First-principles data

Calculations on V_As near the Al₂O₃/As-terminated GaAs(001) interface (9.4 Å into the GaAs from interface 1, the upper As-terminated (001) face of GaAs against Al2O3, at a site bonded to 4 Ga) with HISS (remark: one site in one model; a metastable level in HSE06; the same calculation in HSE06 missed its lab check) yield a (+3/+2) charge transition level above the VBM of GaAs of 0.28 eV, a (+1/0) charge transition level above the VBM of GaAs of 1.00 eV and a (0/-1) charge transition level above the VBM of GaAs of 0.92 eV.
Calculations on the arsenic vacancy (V_As) close to the interface of gallium-terminated GaAs(001) with HfO₂ (depth 1.8 Å into GaAs from interface 1 (top cation-terminated GaAs(001)/HfO₂ interface), bonded to 4 Ga) with HSE06 (remark: one site in one model; one charge is only metastable; this method missed its lab check) yield a (+2/+1) charge transition level above the VBM of GaAs of -0.26 eV, an E_C − E_t (+2/+1, GaAs) of 1.51 eV, a Fermi level above the amorphous HfO₂ VBM at which charge states +2 and +1 have equal formation energy of 1.91 eV and a (+2/+1) charge transition level below the CBM of amorphous HfO₂ of 3.64 eV.
Calculations on interstitial H near the interface of pseudomorphic Al0.25Ga0.75As on GaAs(001) (7.0 Å into the GaAs from interface 2, bonded to 1 As + 1 Ga at charge +1, bonded to 1 Ga at charge -1) with TASK (remark: one site in one model; a metastable level in HSE06; its depth differs with its charge; the same calculation in HSE06 missed its lab check) yield a (0/-1) charge transition level above the VBM of GaAs of 0.34 eV.
With HISS, we obtain for V_P near the interface of pseudomorphic In₀.₅Ga₀.₅P on GaAs(001) (0.7 Å from interface 1 on the In₀.₅Ga₀.₅P side, at a site with 3 Ga and 1 In nearest neighbours) (remark: one site in one model; a metastable level in HSE06; not converged with the cell's size; the same calculation in HSE06 missed its lab check) a (-1/-2) charge transition level above the VBM of GaAs of 1.53 eV.